Simulation summary

We ran DD-PBE0 on HSE06 geometries on silver incorporated on the gallium sublattice (AgGa) in α-gallium mononitride (charge -1, spin 1/2, about C3v symmetry, nucleus: Ga with 4 N at 1.92 to 1.96 Å, 1.92 Å from the atom with the most spin, mean of 3 alike) (remark: the isotropic part lacks core polarization) and found that its isotropic hyperfine parameter a(⁶⁹Ga) is -51.6 MHz and its Ga-69 dipolar hyperfine constant A_dip (A∥ = A_iso + 2A_dip) is 0.75 MHz.
We ran PBEsol on HSE06 geometries on Be on Ga's site next to Si on Ga's site in β-Ga2O3 (space group C2/m) (charge +1, spin 1/2, on the Ga site with 4 O at a mean 1.84 Å and the Ga site with 4 O at a mean 1.84 Å, about Cs symmetry, nucleus: Ga with 6 O at 1.92 to 2.08 Å, 4.2 Å from the atom with the most spin, mean of 2 alike) (remark: the isotropic part lacks core polarization) and found that its isotropic hyperfine parameter a(⁶⁹Ga) is -9.00 MHz and its Ga-69 dipolar hyperfine constant A_dip (A∥ = A_iso + 2A_dip) is 0.24 MHz.